Task: estimate the r²SCAN result for orthorhombic AgBa2GeSi2 in No. 69.
Answer: field gradient Vzz (Ag) 17.0 ×10²¹ V/m², field gradient's asymmetry (Ag) 0.33, field gradient Vzz (Ge) 4.51 ×10²¹ V/m², field gradient's asymmetry (Ge) 0.64, quadrupole coupling size (Ge) 21.4 MHz and highest NQR line (Ge) 3.44 MHz

Task: estimate the r2SCAN shifted to the HSE06 gap result for trigonal TaFrTeO6 in No. 149.
Answer: onset of direct absorption at 1 per μm 4.65 eV, theoretical onset above band gap 0.93 eV, onset of direct absorption at 10 per μm 5.24 eV, direct absorption at 589 nm 0.00 per μm and efficiency of an ideal solar cell 0.5 μm thick by direct absorption 0.1 %

Q: What does r²SCAN give for tetragonal MoTiGd2O8 in No. 82?
A: The mean electron effective mass is 3.70 electron masses.

Q: What does r²SCAN give for orthorhombic SnLi2 in No. 63?
A: The formation energy is -0.4 eV per atom.

Q: What does r²SCAN give for Y2Pd5Zn5 in Pmmm?
A: The states at the Fermi level is 0.44 per eV per atom.

Task: estimate the r²SCAN result for tetragonal Al4PdSr2Si3 in No. 115.
Answer: mean Bader basin volume (Sr) 18.6 Å³, mean Bader basin volume (Pd) 27.8 Å³, mean Bader basin volume (Al) 10.1 Å³ and mean Bader basin volume (Si) 31.8 Å³

Task: estimate the r²SCAN result for tetragonal Ga10Os3Tm2 in No. 127.
Answer: electrons per atom (filled shells, Ga 4p) 2.1 and band centre from the Fermi level (filled shells, Ga 4p) -3.92 eV

Q: What does r²SCAN give for orthorhombic RuCrV in No. 38?
A: The nearest neighbours (Cr–Cr) is 2.48 Å and the nearest neighbours (V–Ru) is 2.53 Å.

Task: estimate the r2SCAN+rVV10 result for Ba6IrPd in C2/m.
Answer: elastic constant (C11) 31.8 GPa, elastic constant (C12) 5.9 GPa, elastic constant (C13) 11.1 GPa, elastic constant (C22) 17.4 GPa, elastic constant (C23) 5.9 GPa and elastic constant (C33) 29.6 GPa

Q: What does r2SCAN+rVV10 give for orthorhombic ScHgCsSe3 in No. 63?
A: The electrons per atom (filled shells, Cs 5p) is 6.0, the band centre from the valence band top (filled shells, Cs 5p) is -8.53 eV, the electrons per atom (filled shells, Hg 5d) is 9.9, the band centre from the valence band top (filled shells, Hg 5d) is -6.99 eV, the electrons per atom (filled shells, Sc 3d) is 1.6 and the electrons per atom (filled shells, Se 4p) is 4.9.

Task: estimate the r²SCAN result for monoclinic Pd3NiTi2ZrAs4 in No. 6.
Answer: formation energy -0.8 eV per atom

Q: What does r2SCAN+U give for Ba2CuFe2F14 in C2/c?
A: The nearest neighbours (Fe–F) is 1.79 Å, the nearest neighbours (Cu–F) is 1.86 Å and the nearest neighbours (Ba–F) is 2.59 Å.

Task: estimate the r²SCAN result for tetragonal NiMnCaP2 in No. 119.
Answer: shear modulus 61.6 GPa, Young's modulus 148 GPa, Poisson ratio 0.20, density 4.70 g/cm³, hydrostatic bulk modulus 80.8 GPa and universal anisotropy index 0.53

Task: estimate the r²SCAN result for tetragonal GaZrSc2N in No. 123.
Answer: mean interband ε2 from 800 to 2500 nm 8.8

Task: estimate the r²SCAN result for orthorhombic Zn8Ag4Mg in No. 25.
Answer: unscreened plasma energy of free electrons 6.97 eV, least unscreened plasma energy over polarisations 5.87 eV, lowest plasmon 10.05 eV, plasmonic quality −ε1/ε2 at 633 nm 1.0, sunlight absorbed by an opaque piece 21 % and daylight through a 10 nm film 25 %

Q: What does r²SCAN give for orthorhombic IrLaGe in No. 62?
A: The unscreened plasma energy of free electrons is 3.24 eV, the least unscreened plasma energy over polarisations is 3.06 eV, the lowest plasmon is 14.66 eV, the sunlight absorbed by an opaque piece is 44 %, the daylight through a 10 nm film is 31 % and the width of hyperbolic range is 0.00 eV.

Q: What does HSE give for K2IrTe3O12 in C2/m?
A: The theoretical least direct gap is 1.70 eV.

Q: What does r²SCAN give for tetragonal Pt6MgGe in No. 123?
A: The elastic constant (C11) is 297 GPa, the elastic constant (C12) is 185 GPa, the elastic constant (C13) is 177 GPa, the elastic constant (C33) is 303 GPa, the elastic constant (C44) is 89.5 GPa and the elastic constant (C66) is 102 GPa.

Task: estimate the r²SCAN result for Mg6Zn2Al in Immm.
Answer: theoretical band gap 0.0 eV

Task: estimate the r²SCAN result for cubic Bi3SrBa4O12 in No. 229.
Answer: mean interband ε2 from 800 to 2500 nm 0.37

Task: estimate the r²SCAN result for monoclinic Ho2TbRb3O6 in No. 12.
Answer: distance to the next valence band 0.00 eV

Q: What does r2SCAN+rVV10 give for orthorhombic Li4I3Br in No. 31?
A: The electron mass (along c) is 0.37 m_e, the electron mass (along b) is 0.38 m_e and the electron mass (along a) is 0.38 m_e.

Q: What does r²SCAN give for tetragonal Al5NiLa in No. 123?
A: The states at the Fermi level per eV per atom of its element (La 5d) is 0.47, the states at the Fermi level per eV per atom of its element (La 4f) is 0.14, the states at the Fermi level per eV per atom of its element (Ni 3d) is 0.31 and the states at the Fermi level per eV per atom of its element (Al 3p) is 0.25.

Q: What does r2SCAN+rVV10 give for triclinic InAuTl2Br6 in No. 1?
A: The mean Bader charge (Tl) is 0.72 e, the mean Bader charge (Au) is 0.18 e, the mean Bader charge (In) is 1.50 e and the mean Bader charge (Br) is -0.52 e.